| formula | system | method | Voronoi atomic spin population ρ [electrons] |
|---|---|---|---|
| silicon (Si) | V_{Si}–Se_{Si} pair, charge +1, spin 1/2, about Cs symmetry, nucleus: Si with 4 Si at 2.35 to 2.36 Å, 5.89 Å from the atom with the most spin | r2SCAN on HSE06 geometries | 0.015 |